With r²SCAN+rVV10, we obtain for Pt7Rh2Te8 (R3m) a magnetic moment of 0.00 μB/atom.

With DFT (r2SCAN), we obtain for Li2Ba2P (R-3m) a magnetic moment of 0.00 μB/atom.

With DFT (PBE), we obtain for fcc lanthanum a magnetic moment of 0.00 μB/atom.

Calculations on gallium antimonate (P21/c) with r²SCAN+rVV10 yield a magnetic moment of 0.00 μB/atom.

Calculations on NaCaHoH6 (P-6) with DFT (r2SCAN) (remark: 4f moments left out) yield a magnetic moment of 0.00 μB/atom.

Calculations on YTaC2 (P4/nmm) with DFT (r2SCAN) yield a magnetic moment of 0.00 μB/atom.

Calculations on LaCu3Zn2 (P6/mmm) with DFT (r2SCAN) yield a magnetic moment of 0.00 μB/atom.

Calculations on La2Rh2Br (P63/mmc) with r²SCAN+rVV10 yield a magnetic moment of 0.00 μB/atom.

Calculations on SrCa2Ti2O7 (I4/mmm) with DFT (r2SCAN) yield a magnetic moment of 0.00 μB/atom.

With DFT (PBE), we obtain for ZrGeSb (P4/nmm) a magnetic moment of 0.00 μB/atom.

Calculations on LaSF (P4/nmm) with DFT (r2SCAN) yield a magnetic moment of 0.00 μB/atom.

Calculations on CsErSiS4 (P212121) with r²SCAN+rVV10 (remark: 4f moments left out) yield a magnetic moment of 0.00 μB/atom.